Within LAK on r²SCAN geometries, an O atom (bonded to 2 In, 1 Ga and 1 Zn at 1.97 to 2.26 Å) in a-InGaZnO4 (cooling rate 3 K/ps) (defect-free, quenched sample 1) (remark: such values missed their lab check; a learned potential made the glass) is found to have a ¹⁷O QCC (C_Q) of 1.62 MHz.